Computed values

| crystal | space group | system | method | result |
|---|---|---|---|---|
| Ta4NiIr7 | C2/m | -2% biaxial strain in the (001) plane | DFT-r2SCAN | distance from nickel to the furthest atom in its first coordination sphere 2.750 Å; lattice strain Δd/d_0 of the (001) planes 1.877 % |
| MnP-type NiGe | - | -1% strain applied along the [001] axis | DFT-r2SCAN | distance from nickel to the furthest atom in its first coordination sphere 2.809 Å; average transverse strain 0.310 % |
| NiIr₂La₂ | No. 71 | biaxial ε_∥ = +1.5%, (001) plane | DFT-r2SCAN | distance from nickel to the furthest atom in its first coordination sphere 2.576 Å; lattice strain Δd/d_0 of the (001) planes -1.349 % |
| ZnNiNa₂O₄ | No. 10 | -1.2% strain applied along the [100] axis | DFT-r2SCAN | distance from nickel to the furthest atom in its first coordination sphere 1.927 Å; average transverse strain 0.296 % |
| NiCoRuW | No. 47 | - | DFT-r2SCAN | distance from nickel to the furthest atom in its first coordination sphere 2.621 Å |
| NiV₅ | No. 65 | pressure: 1.5 GPa | DFT-r2SCAN | distance from nickel to the furthest atom in its first coordination sphere 2.990 Å; volumetric strain -0.728 % |
| Ni₂W | No. 71 | biaxial ε_∥ = +2%, (001) plane | DFT-r2SCAN | distance from nickel to the furthest atom in its first coordination sphere 2.685 Å; lattice strain Δd/d_0 of the (001) planes -1.278 % |
| Ni₂Sc₂Si | No. 71 | biaxial ε_∥ = -1.5%, (001) plane | DFT-r2SCAN | distance from nickel to the furthest atom in its first coordination sphere 2.753 Å; lattice strain Δd/d_0 of the (001) planes 1.547 % |
| CrB-type NiB | - | - | DFT-r2SCAN | distance from nickel to the furthest atom in its first coordination sphere 2.158 Å |
| Ni₃S | No. 63 | biaxial ε_∥ = +4.5%, (001) plane | DFT-r2SCAN | distance from nickel to the furthest atom in its first coordination sphere 2.256 Å; lattice strain Δd/d_0 of the (001) planes -8.462 % |
| NiCo₄ | No. 71 | biaxial ε_∥ = -1.2%, (100) plane | DFT-r2SCAN | distance from nickel to the furthest atom in its first coordination sphere 2.490 Å; lattice strain Δd/d_0 of the (100) planes 0.859 % |
| BaCaNi | P21/m | +1% uniaxial strain along [100] | DFT-r2SCAN | distance from nickel to the furthest atom in its first coordination sphere 2.421 Å; average transverse strain -0.312 % |